Calculated properties

DFT-r2SCAN predicts that Sr2HgS3 (strontium mercury sulfide) [No. 43] has an electrons' distance to the next band at their edge of 0.50 eV, a holes' least distance to the next band, among the states near their edge of 0.00 eV, a hole mass in the lightest direction of 0.71 mₑ, a hole mass in the heaviest direction of 1.62 mₑ, a distance from the holes' edge to the other spin's of 0.00 eV and a holes' distance to the next band at their edge of 0.19 eV.
DFT-r2SCAN gives interstitial Cl in MgZr2N [R-3m] a binding energy of one added Cl atom of 1.18 eV, a volume that one added Cl atom takes up of 8.7 Å³ and a change of the cell's net moment with one Cl atom added of 0.00 μB.
DFT-r2SCAN gives the (101) surface of LaNi2SbAs [P4/nmm] (no spin) a surface energy of 1.03 J/m2.
r²SCAN+U with 4.5 eV on Co predicts that CoPt3O6 [Cmmm] (u: Co 4.5) has an overpotential of oxygen evolution of 0.79 V, a free energy of the step from OH to O of 2.02 eV and a free energy of adsorbed OH of 0.55 eV.
DFT-r2SCAN predicts that the Fe-Co-Al compound Fe2Co2Al7 [No. 12] has a density of 4.77 g/cm³, an energy above competing phases of 53 meV/atom, a cohesive energy of 4.29 eV/atom and a states at Fermi level of 0.20 per eV per atom.
r²SCAN+rVV10 predicts that Nb3As [P42/n] has a magnetic moment of 0.00 μB/atom.
DFT-r2SCAN gives the (10-10) surface of U-Pd-Al compound UPd2Al3 [No. 191] a surface energy of 1.54 J/m2.
RPBE gives the (20-1) surface of Fe-Sn compound Fe3Sn4 [No. 12] an adsorption energy of COOH by RPBE of 0.03 eV, an adsorption energy of HCOO by RPBE of -0.77 eV and an adsorption energy of COOH less that of HCOO by RPBE of 0.793 eV.